Relaxed structures from a DFT study of Al(CH3CH(CH2)CH3)(EtCp) adsorbed on Al-terminated NiAl(100)

They can include metastable forms and reference structures, such as a clean host or a free molecule. Learned potentials proposed many of the starting structures, and made any amorphous part.

A slab (Al73C11H18Ni54), relaxed in rev-vdW-DF2 with the first 72 atoms held:
156
Lattice="12.2214 0 0 0 12.2214 0 0 0 27.5" pbc="T T F"
Al 2.037 0 6
Al 6.111 0 6
Al 10.184 0 6
Al 0 2.037 6
Al 4.074 2.037 6
Al 8.148 2.037 6
Al 2.037 4.074 6
Al 6.111 4.074 6
Al 10.184 4.074 6
Al 0 6.111 6
Al 4.074 6.111 6
Al 8.148 6.111 6
Al 2.037 8.148 6
Al 6.111 8.148 6
Al 10.184 8.148 6
Al 0 10.184 6
Al 4.074 10.184 6
Al 8.148 10.184 6
Ni 0 0 7.44
Ni 4.074 0 7.44
Ni 8.148 0 7.44
Ni 2.037 2.037 7.44
Ni 6.111 2.037 7.44
Ni 10.184 2.037 7.44
Ni 0 4.074 7.44
Ni 4.074 4.074 7.44
Ni 8.148 4.074 7.44
Ni 2.037 6.111 7.44
Ni 6.111 6.111 7.44
Ni 10.184 6.111 7.44
Ni 0 8.148 7.44
Ni 4.074 8.148 7.44
Ni 8.148 8.148 7.44
Ni 2.037 10.184 7.44
Ni 6.111 10.184 7.44
Ni 10.184 10.184 7.44
Al 2.037 0 8.881
Al 6.111 0 8.881
Al 10.184 0 8.881
Al 0 2.037 8.881
Al 4.074 2.037 8.881
Al 8.148 2.037 8.881
Al 2.037 4.074 8.881
Al 6.111 4.074 8.881
Al 10.184 4.074 8.881
Al 0 6.111 8.881
Al 4.074 6.111 8.881
Al 8.148 6.111 8.881
Al 2.037 8.148 8.881
Al 6.111 8.148 8.881
Al 10.184 8.148 8.881
Al 0 10.184 8.881
Al 4.074 10.184 8.881
Al 8.148 10.184 8.881
Ni 0 0 10.321
Ni 4.074 0 10.321
Ni 8.148 0 10.321
Ni 2.037 2.037 10.321
Ni 6.111 2.037 10.321
Ni 10.184 2.037 10.321
Ni 0 4.074 10.321
Ni 4.074 4.074 10.321
Ni 8.148 4.074 10.321
Ni 2.037 6.111 10.321
Ni 6.111 6.111 10.321
Ni 10.184 6.111 10.321
Ni 0 8.148 10.321
Ni 4.074 8.148 10.321
Ni 8.148 8.148 10.321
Ni 2.037 10.184 10.321
Ni 6.111 10.184 10.321
Ni 10.184 10.184 10.321
Al 2.036 0.009 11.773
Al 6.111 0.012 11.783
Al 0.003 2.045 11.756
Al 4.077 2.038 11.786
Al 8.14 2.025 11.776
Al 2.035 4.077 11.753
Al 6.118 4.059 11.788
Al 10.189 4.075 11.759
Al 0.003 6.11 11.757
Al 4.083 6.11 11.789
Al 8.151 6.108 11.778
Al 6.12 8.132 11.768
Al 10.184 8.149 11.785
Al 2.035 8.16 11.787
Al 4.06 10.191 11.768
Al 8.161 10.185 11.784
Al 12.206 10.189 11.785
Al 10.171 12.211 11.781
Ni 6.103 10.178 13.127
Ni 12.204 0.027 13.234
Ni 2.002 2.08 13.225
Ni 10.208 2.053 13.182
Ni 4.072 4.087 13.239
Ni 2.046 6.121 13.178
Ni 10.227 6.072 13.225
Ni 0.003 8.145 13.246
Ni 4.104 8.167 13.184
Ni 8.124 8.174 13.241
Ni 4.098 12.197 13.241
Ni 6.117 2 13.327
Ni 0.001 4.077 13.27
Ni 8.175 4.058 13.255
Ni 6.099 6.104 13.273
Ni 2.034 10.198 13.257
Ni 10.155 10.184 13.331
Ni 8.1 12.173 13.291
Al 2.043 0.036 14.586
Al 10.168 0.034 14.611
Al 4.04 2.029 14.612
Al 8.192 2.01 14.586
Al 12.206 2.038 14.632
Al 2.056 4.111 14.58
Al 6.11 4.07 14.623
Al 10.194 4.058 14.637
Al 0.039 6.129 14.602
Al 8.176 6.119 14.585
Al 10.171 8.105 14.612
Al 0.004 10.195 14.618
Al 4.046 6.123 14.748
Al 2.05 8.14 14.689
Al 6.096 8.124 14.683
Al 4.052 10.162 14.681
Al 8.109 10.162 14.762
Al 6.079 12.169 14.766
C 7.096 10.082 16.54
C 6.333 8.724 16.608
C 4.651 10.397 16.605
C 5.996 11.197 16.586
Al 3.521 7.639 16.949
H 7.461 1.43 17.12
H 0.898 6.125 17.099
H 6.909 7.951 17.145
H 3.863 10.958 17.14
C 4.967 9.028 17.239
H 7.786 10.195 17.396
H 2.796 4.516 17.518
H 5.238 0.557 17.849
C 6.107 12.094 17.829
H 8.29 0.072 17.911
C 7.385 0.698 17.948
H 1.202 3.795 17.888
C 1.282 5.97 18.141
C 1.918 4.58 18.185
H 5.082 9.145 18.344
C 2.315 7.065 18.437
H 1.798 8.002 18.725
H 6.012 11.451 18.728
H 11.545 5.259 18.811
H 7.407 1.273 18.886
H 11.785 7.017 18.986
C 0.062 6.038 19.063
H 2.265 4.349 19.206
H 2.919 6.778 19.32
H 0.363 5.895 20.113

A slab (Al73C11H18Ni54), relaxed in rev-vdW-DF2 with the first 72 atoms held:
156
Lattice="12.2214 0 0 0 12.2214 0 0 0 27.5" pbc="T T F"
Al 2.037 0 6
Al 6.111 0 6
Al 10.184 0 6
Al 0 2.037 6
Al 4.074 2.037 6
Al 8.148 2.037 6
Al 2.037 4.074 6
Al 6.111 4.074 6
Al 10.184 4.074 6
Al 0 6.111 6
Al 4.074 6.111 6
Al 8.148 6.111 6
Al 2.037 8.148 6
Al 6.111 8.148 6
Al 10.184 8.148 6
Al 0 10.184 6
Al 4.074 10.184 6
Al 8.148 10.184 6
Ni 0 0 7.44
Ni 4.074 0 7.44
Ni 8.148 0 7.44
Ni 2.037 2.037 7.44
Ni 6.111 2.037 7.44
Ni 10.184 2.037 7.44
Ni 0 4.074 7.44
Ni 4.074 4.074 7.44
Ni 8.148 4.074 7.44
Ni 2.037 6.111 7.44
Ni 6.111 6.111 7.44
Ni 10.184 6.111 7.44
Ni 0 8.148 7.44
Ni 4.074 8.148 7.44
Ni 8.148 8.148 7.44
Ni 2.037 10.184 7.44
Ni 6.111 10.184 7.44
Ni 10.184 10.184 7.44
Al 2.037 0 8.881
Al 6.111 0 8.881
Al 10.184 0 8.881
Al 0 2.037 8.881
Al 4.074 2.037 8.881
Al 8.148 2.037 8.881
Al 2.037 4.074 8.881
Al 6.111 4.074 8.881
Al 10.184 4.074 8.881
Al 0 6.111 8.881
Al 4.074 6.111 8.881
Al 8.148 6.111 8.881
Al 2.037 8.148 8.881
Al 6.111 8.148 8.881
Al 10.184 8.148 8.881
Al 0 10.184 8.881
Al 4.074 10.184 8.881
Al 8.148 10.184 8.881
Ni 0 0 10.321
Ni 4.074 0 10.321
Ni 8.148 0 10.321
Ni 2.037 2.037 10.321
Ni 6.111 2.037 10.321
Ni 10.184 2.037 10.321
Ni 0 4.074 10.321
Ni 4.074 4.074 10.321
Ni 8.148 4.074 10.321
Ni 2.037 6.111 10.321
Ni 6.111 6.111 10.321
Ni 10.184 6.111 10.321
Ni 0 8.148 10.321
Ni 4.074 8.148 10.321
Ni 8.148 8.148 10.321
Ni 2.037 10.184 10.321
Ni 6.111 10.184 10.321
Ni 10.184 10.184 10.321
Al 10.184 0.008 11.757
Al 4.065 2.021 11.786
Al 8.147 2.04 11.758
Al 12.214 2.039 11.759
Al 2.032 4.071 11.778
Al 6.099 4.072 11.788
Al 10.182 4.074 11.754
Al 0.001 6.113 11.787
Al 4.066 6.093 11.767
Al 8.15 6.122 11.787
Al 2.025 8.148 11.784
Al 6.124 8.156 11.767
Al 10.202 8.153 11.787
Al 0.014 10.177 11.777
Al 4.073 10.197 11.784
Al 8.15 10.193 11.773
Al 2.046 12.207 11.785
Al 6.106 12.22 11.783
Ni 4.081 8.137 13.128
Ni 8.181 0.044 13.214
Ni 12.198 0.023 13.191
Ni 2.005 2.02 13.241
Ni 6.109 2.041 13.23
Ni 12.174 4.037 13.231
Ni 8.141 4.079 13.171
Ni 2.066 6.133 13.239
Ni 6.083 6.135 13.178
Ni 8.152 8.158 13.248
Ni 6.085 10.161 13.246
Ni 10.204 10.218 13.246
Ni 10.177 2.042 13.267
Ni 4.08 4.067 13.278
Ni 10.181 6.103 13.256
Ni 0.039 8.153 13.332
Ni 2.088 10.131 13.296
Ni 4.073 12.182 13.333
Al 10.188 0.013 14.633
Al 4.066 2.033 14.617
Al 12.214 2.023 14.637
Al 8.12 2.072 14.615
Al 2.005 4.08 14.586
Al 10.137 4.085 14.596
Al 0.015 6.074 14.61
Al 10.182 8.158 14.612
Al 0.026 10.227 14.588
Al 8.143 10.218 14.584
Al 2.001 12.202 14.612
Al 6.154 12.213 14.609
Al 6.146 4.081 14.726
Al 4.101 6.088 14.681
Al 8.132 6.106 14.691
Al 6.141 8.129 14.682
Al 2.092 8.11 14.77
Al 4.099 10.139 14.768
C 4.179 9.121 16.544
C 3.872 6.675 16.606
C 3.068 8.017 16.59
C 5.541 8.36 16.611
Al 6.712 5.629 16.939
H 9.345 4.196 16.988
H 3.313 5.883 17.137
H 6.311 8.938 17.15
H 0.601 9.464 17.122
C 5.238 6.991 17.242
H 4.065 9.808 17.404
H 9.691 6.567 17.721
H 1.49 7.247 17.85
C 2.168 8.122 17.831
H 1.952 10.303 17.915
H 11.134 5.564 18.026
C 1.333 9.393 17.951
C 9.246 4.457 18.079
C 10.079 5.717 18.309
H 5.12 7.105 18.346
C 7.759 4.705 18.377
H 7.244 3.741 18.545
H 9.258 2.345 18.631
H 10.877 3.09 18.592
H 2.81 8.03 18.731
C 9.82 3.266 18.851
H 0.757 9.41 18.888
H 7.664 5.27 19.324
H 10.052 6.004 19.373
H 9.76 3.447 19.936

A slab (Al73C11H18Ni54), relaxed in rev-vdW-DF2 with the first 72 atoms held:
156
Lattice="12.2214 0 0 0 12.2214 0 0 0 27.5" pbc="T T F"
Al 2.037 0 6
Al 6.111 0 6
Al 10.184 0 6
Al 0 2.037 6
Al 4.074 2.037 6
Al 8.148 2.037 6
Al 2.037 4.074 6
Al 6.111 4.074 6
Al 10.184 4.074 6
Al 0 6.111 6
Al 4.074 6.111 6
Al 8.148 6.111 6
Al 2.037 8.148 6
Al 6.111 8.148 6
Al 10.184 8.148 6
Al 0 10.184 6
Al 4.074 10.184 6
Al 8.148 10.184 6
Ni 0 0 7.44
Ni 4.074 0 7.44
Ni 8.148 0 7.44
Ni 2.037 2.037 7.44
Ni 6.111 2.037 7.44
Ni 10.184 2.037 7.44
Ni 0 4.074 7.44
Ni 4.074 4.074 7.44
Ni 8.148 4.074 7.44
Ni 2.037 6.111 7.44
Ni 6.111 6.111 7.44
Ni 10.184 6.111 7.44
Ni 0 8.148 7.44
Ni 4.074 8.148 7.44
Ni 8.148 8.148 7.44
Ni 2.037 10.184 7.44
Ni 6.111 10.184 7.44
Ni 10.184 10.184 7.44
Al 2.037 0 8.881
Al 6.111 0 8.881
Al 10.184 0 8.881
Al 0 2.037 8.881
Al 4.074 2.037 8.881
Al 8.148 2.037 8.881
Al 2.037 4.074 8.881
Al 6.111 4.074 8.881
Al 10.184 4.074 8.881
Al 0 6.111 8.881
Al 4.074 6.111 8.881
Al 8.148 6.111 8.881
Al 2.037 8.148 8.881
Al 6.111 8.148 8.881
Al 10.184 8.148 8.881
Al 0 10.184 8.881
Al 4.074 10.184 8.881
Al 8.148 10.184 8.881
Ni 0 0 10.321
Ni 4.074 0 10.321
Ni 8.148 0 10.321
Ni 2.037 2.037 10.321
Ni 6.111 2.037 10.321
Ni 10.184 2.037 10.321
Ni 0 4.074 10.321
Ni 4.074 4.074 10.321
Ni 8.148 4.074 10.321
Ni 2.037 6.111 10.321
Ni 6.111 6.111 10.321
Ni 10.184 6.111 10.321
Ni 0 8.148 10.321
Ni 4.074 8.148 10.321
Ni 8.148 8.148 10.321
Ni 2.037 10.184 10.321
Ni 6.111 10.184 10.321
Ni 10.184 10.184 10.321
Al 10.175 0.031 11.767
Al 4.062 2.027 11.765
Al 8.16 2.044 11.781
Al 0 2.054 11.789
Al 2.037 4.068 11.765
Al 6.111 4.073 11.769
Al 10.186 4.081 11.801
Al 4.086 6.104 11.761
Al 8.153 6.1 11.785
Al 12.208 6.108 11.764
Al 6.102 8.143 11.791
Al 10.188 8.125 11.753
Al 2.042 8.165 11.764
Al 0.024 10.184 11.753
Al 4.07 10.187 11.804
Al 8.118 10.19 11.77
Al 2.056 12.219 11.784
Al 6.096 12.197 11.78
Ni 10.192 10.175 13.014
Ni 2.035 6.124 13.117
Ni 8.131 0.018 13.209
Ni 6.093 2.019 13.163
Ni 8.108 4.046 13.247
Ni 8.177 8.162 13.189
Ni 12.21 8.169 13.207
Ni 12.204 12.205 13.167
Ni 4.105 0.034 13.327
Ni 10.187 2.01 13.349
Ni 2.066 2.075 13.272
Ni 4.098 4.044 13.254
Ni 0.015 4.101 13.278
Ni 6.087 6.064 13.278
Ni 10.229 6.198 13.312
Ni 4.059 8.117 13.251
Ni 1.957 10.154 13.31
Ni 6.149 10.168 13.354
Al 1.997 0.005 14.575
Al 0.024 2.016 14.624
Al 2.054 4.139 14.612
Al 10.166 4.118 14.597
Al 4.02 6.092 14.61
Al 8.16 6.122 14.595
Al 0.059 6.155 14.629
Al 2.01 8.102 14.631
Al 6.14 8.102 14.625
Al 4.042 10.162 14.592
Al 8.153 2.03 14.696
Al 4.085 2.051 14.681
Al 6.122 4.059 14.696
Al 10.186 8.235 14.715
Al 8.241 10.186 14.677
Al 12.137 10.202 14.706
Al 10.183 12.135 14.658
Al 6.156 12.22 14.683
C 7.22 2.023 16.504
C 6.121 3.152 16.518
Al 10.182 10.189 16.529
C 6.423 0.708 16.68
C 4.813 2.404 16.771
H 3.961 11.472 17.006
C 5.087 1.056 17.08
H 3.954 2.917 17.215
H 6.907 12.096 17.209
H 7.928 2.156 17.34
H 6.302 3.885 17.323
H 2.225 1.076 17.387
C 4.148 0.086 17.72
H 9.936 0.756 17.652
C 2.819 0.649 18.213
H 11.994 11.75 18.342
C 10.347 10.361 18.51
H 4.697 11.83 18.552
C 10.214 0.66 18.715
H 2.214 12.078 18.676
H 10.902 9.467 18.85
H 2.971 1.441 18.961
H 10.739 1.583 19.008
H 9.352 10.308 18.991
C 11.077 11.641 18.955
H 9.28 0.599 19.3
C 11.51 11.564 20.423
H 12.163 10.696 20.6
H 12.054 0.25 20.732
H 10.63 11.459 21.079
